With r²SCAN+D3(BJ), we obtain for trigonal PbGeP2 [P3m1, #156] (-2.4% biaxial strain in the (0001) plane) a strain energy per atom of 13.60 meV per atom and a mean biaxial stress (tension positive) of -3.371 GPa.